{"formula": "layered hexagonal (held flat) AlN with Mg on 16.7% of the cation sites and Ti on 16.7% of the cation sites", "case": "clamped to the wurtzite phase's (0001) plane at -1% biaxial strain, one quasi-random Al32Mg8Ti8N48 cell", "xc": "DFT-r2SCAN", "remark": "not checked against measurements", "unit-cell dimension a [Å]": 3.157, "c [Å]": 4.473}
{"formula": "Si–O bond cleavage in SiF3-OSiH3 (a cluster model of SiO2) by OH⁻ in aqueous solution", "case": "plus 4 explicit H2O, etchant conc. 1 M, proceeding associatively", "xc": "LC-ωPBE-D3(BJ)/SMD//B3LYP-D4", "remark": "this method missed its lab check", "G(TS5, Si–O cleavage) − G(separated reactants) at 25 °C [kJ/mol]": -25.0, "Gibbs free energy of the product complex relative to the separated reactants at 25 °C [kJ/mol]": -65.7}
{"formula": "H_i defect in amorphous In-Sn oxide, cation ratio In:Sn = 5:1", "case": "155-atom model no. 5", "xc": "HISS", "remark": "a learned potential made the glass; not checked against measurements", "E_CBM − ε(+1/-1) for the lowest-energy site at each q (hydride only at q = -1) [eV]": -1.25, "Ec − E(+1/-1), lowest-energy site for each charge state [eV]": -0.96}
{"formula": "indium gallium oxide (amorphous, 1 In per 1 Ga)", "case": "Ga atom (bonded to 4 O; 2.28 Å from the defect) at interstitial H (charge +1; as a hydroxyl; nearest metals Ga at 2.3 Å, Ga at 2.5 Å, In at 2.7 Å, In at 2.8 Å and Ga at 3.3 Å)", "xc": "DFT-r2SCAN", "remark": "such values missed their lab check; a learned potential made the glass; includes a lasting rearrangement of the glass", "C_Q (e²qQ/h) of ⁷¹Ga [MHz]": -19.4, "EFG tensor asymmetry": 0.31}